CaCoRu2B2 in Cmmm
functional: r2SCAN meta-GGA
V_zz(B): 0.56 ×10²¹ V/m²
(V_xx − V_yy)/V_zz at the B site: 0.20
abs(C_Q) for B: 0.545 MHz
highest-frequency B NQR line: 0.274 MHz

triclinic bismuth manganese fluoride (Bi2MnF12) in P1
functional: r2SCAN + SOC
MAE per unit volume: 0.022 MJ/m³
magnetocrystalline anisotropy energy: 0.028 meV per magnetic atom

rhombohedral Cu3Mg2SbO6 in R-3c, neutral Sb vacancy defect (VSb), under antimony-rich conditions
functional: r2SCAN meta-GGA
remark: ends as Cu on Sb's site, 4.6 Å from a vacancy of Cu
E_f: 5.33 eV

Tl2PrBiS4 in P2/m
functional: r2SCAN+rVV10
remark: 4f levels left out
theoretical SOC-corrected band gap: 0.47 eV
theoretical direct gap E_g,dir with spin-orbit coupling included: 0.86 eV

tetragonal nickel indium carbide (Ni6In2C) in P4/mmm
functional: r2SCAN meta-GGA
single-crystal elastic constant C44: 65.7 GPa

Y5Cu2Te in I4/mcm
functional: r2SCAN meta-GGA
electron count per formula unit in the interstitial region: 0.23

tetragonal zinc indium tin phosphide (ZnIn2SnP4) in I-42m, O substituting for P (OP)
functional: HSE06 hybrid DFT
trap level E_t − E_v (1+/1−): 1.05 eV
trap depth E_c − E_t (1+/1−): 0.41 eV

Ba2MgC6O6N6 in R-3, O on N's site
functional: r2SCAN with HSE06 band edges
remark: further charges may be stable
zero-phonon line energy E_ZPL for capture of a hole by the defect with charge -1: 4.15 eV
relaxation energy E_rel (hole capture, initial charge -1): 1.62 eV
mean phonon energy of the q → q + 1 hole-capture transition with q = -1: 98 meV
classical barrier ΔE_b for non-radiative hole capture in the -1 charge state: 0.98 eV
PL band maximum ħω_max for radiative capture of a VBM hole in charge state -1: 2.53 eV
emission bandwidth at 300 K for hole capture by a center of charge -1: 0.96 eV

monoclinic ordered SnTe0.2Se0.8 in C2/m
functional: r2SCAN + SOC
remark: The undoped crystal's own electrons and holes change the coefficient by 10 μV/K or more up to 10¹⁸ per cm³ at 300 K, up to 10¹⁹ at 600 K and up to 10²⁰ at 900 K, and the second set's often at heavier doping and lower temperature too. Those values, of which some even have their sign reversed, hang on the gap, and on giving electrons and holes the same relaxation time. r2SCAN usually makes a gap too narrow. HSE06 gives these bands a gap of 0.14 eV
Seebeck coefficient along the maximum-conductivity direction at zero doping and T = 900 K: 3 uV/K
undoped Seebeck coefficient along the second-best conducting direction at 600 K: -18 uV/K
undoped Seebeck coefficient along the second-best conducting direction at 900 K: 5 uV/K

monoclinic zinc zirconium niobium oxide (ZnZrNb2O8) in P2, Al substituting for Zn (AlZn), under the most favorable growth conditions for the defect
functional: r2SCAN with HSE06 band edges
remark: further charges may be stable
formation energy for E_F in the middle of the band gap: -0.87 eV

orthorhombic intermetallic Y2IrPtAl4 in Amm2
functional: r2SCAN meta-GGA
V_zz(Ir): -4.49 ×10²¹ V/m²
(V_xx − V_yy)/V_zz at the Ir site: 0.52
abs(C_Q) for Ir: 88.5 MHz
highest-frequency Ir NQR line: 46.2 MHz
V_zz(Pt): 12.2 ×10²¹ V/m²
(V_xx − V_yy)/V_zz at the Pt site: 0.25

Bi2Te3-type indium sesquitelluride in R-3m, hole carriers
functional: HSE06 + SOC
max. power factor/τ (T = 600 K): 1.4 ×10¹⁰ W/(m K² s)
max. power factor/τ (T = 900 K): 1.3 ×10¹⁰ W/(m K² s)

Tl2PtCl6(100)/PbSe(100) heterojunction
functional: r2SCAN+rVV10 with HSE06 band edges
remark: this method missed its lab check
CBO (film − the substrate): 0.12 eV

tetragonal intermetallic Rh6IrPt in P4/mmm
functional: r2SCAN meta-GGA
V_zz(Ir): -2.30 ×10²¹ V/m²
(V_xx − V_yy)/V_zz at the Ir site: 0.00
abs(C_Q) for Ir: 45.3 MHz
highest-frequency Ir NQR line: 22.7 MHz
V_zz(Pt): 0.85 ×10²¹ V/m²
(V_xx − V_yy)/V_zz at the Pt site: 0.00

orthorhombic Sb2SeS2 in Pnma, Se vacancy defect (VSe)
functional: HSE06 hybrid DFT
remark: further charges may be stable; By its imaginary polar vibration the perfect crystal would distort at 0 K, and these numbers are for the undistorted form
trap level E_t − E_v (2+/0): 0.32 eV
trap depth E_c − E_t (2+/0): 0.41 eV

triclinic IrTa(PO4)3 in P1
functional: r2SCAN meta-GGA
total m_s (with SOC): 0.13 μB per formula unit

tetragonal lanthanum platinum telluride (La5PtTe4) in I4/mmm
functional: r2SCAN+rVV10
V_zz(Pt): 50.8 ×10²¹ V/m²
(V_xx − V_yy)/V_zz at the Pt site: 0.00

Ca2AuZnSn2 in P-6m2, 197Au Mössbauer spectrum
functional: r2SCAN meta-GGA
Au Mössbauer ΔE_Q: 3.36 mm/s
V_zz(Au): 31.7 ×10²¹ V/m²
(V_xx − V_yy)/V_zz at the Au site: 0.00

Y2Pt2Zn15 in R-3m
functional: r2SCAN meta-GGA
V_zz(Pt): 3.82 ×10²¹ V/m²
(V_xx − V_yy)/V_zz at the Pt site: 0.00

BaCaGaF7 in P2/c, holes
functional: HSE06 + SOC
remark: The holes are so heavy that they may hop rather than move in bands, which the calculation assumes
Seebeck coefficient at 600 K and a carrier concentration of 1e+18 cm⁻³: 782 uV/K
Seebeck coefficient at 600 K and a carrier concentration of 1e+19 cm⁻³: 583 uV/K
Seebeck coefficient at 600 K and a carrier concentration of 1e+20 cm⁻³: 384 uV/K
Seebeck coefficient at 600 K and a carrier concentration of 1e+21 cm⁻³: 183 uV/K

MgSb2O4 in P42/mbc, F on O's site, site 8h at 0.13 0.4 0, in the growth that favours it most
functional: r2SCAN with HSE06 band edges
formation energy for E_F in the middle of the band gap: 0.23 eV

monoclinic sodium gold antimonide (Na2AuSb2) in C2/m
functional: r2SCAN+rVV10
V_zz(Au): 17.8 ×10²¹ V/m²
(V_xx − V_yy)/V_zz at the Au site: 0.71
abs(C_Q) for Au: 235 MHz
highest-frequency Au NQR line: 127 MHz

CsRbAuAs in P21/m
functional: r2SCAN+rVV10
V_zz(Au): -53.5 ×10²¹ V/m²
(V_xx − V_yy)/V_zz at the Au site: 0.01
abs(C_Q) for Au: 708 MHz
highest-frequency Au NQR line: 354 MHz

cubic intermetallic BaPt4Sn12 in Im-3
functional: r2SCAN meta-GGA
V_zz(Pt): 3.64 ×10²¹ V/m²
(V_xx − V_yy)/V_zz at the Pt site: 0.00